Simulation summary

Calculations on the first transition state encountered when HF and H3O⁺ jointly cleave the Si-O bond of Si(OSiH3)(OH)F-OSiH3 (a cluster representing SiO2) in aqueous solution (3 further explicit waters, etchant at 1 mol/L, its parts already together, associative path; at this point: Si-F forms and H transfer) with B3LYP-D4/C-PCM yield an internuclear distance of the scissile Si–O bond to the leaving group of 1.616 Å, a magnitude of the imaginary wavenumber of 198 cm-1, a r(Si–F, forming) of 2.192 Å and a forming bond–leaving group bond angle of 84 °.